Calculated properties

| Formula | Symmetry | Functional | Nearest-neighbour Pd–As distance [Å] | Smallest palladium–palladium separation d<sub>min</sub> [Å] | Nearest-neighbour Pd–Sn distance [Å] |
|---|---|---|---|---|---|
| Pd<sub>12</sub>Sn<sub>3</sub>As | P4/mmm | r²SCAN | 2.77 | 2.77 | 2.81 |